First-principles data

| crystal | case | functional | remark | binding energy E_b of the phosphorus 2p3/2 level with respect to the vacuum level of the surface without adsorbates (calibrated to one measured line) [eV] | binding energy offset of the phosphorus 2p3/2 photoemission peak from the substrate's own peak [eV] | P 2p3/2 initial-state shift vs. the substrate line [eV] | final-state term of ΔE_B(P 2p3/2) relative to the substrate peak [eV] |
|---|---|---|---|---|---|---|---|
| clean (110)-oriented InP surface | surface P atom (bonded to 3 In, and to Si of the adsorbate; 0.4 Å below the adsorbate-free surface's top heavy atom) beside reacted SiH2I2 (split into H2ISi (on In and P) and I (on In)), coverage 0.68 per nm² | r2SCAN ΔSCF on r2SCAN+rVV10 geometries | its lab check passed, but had no case like this; other products may be lower | 133.96 | 0.64 | 0.32 | 0.32 |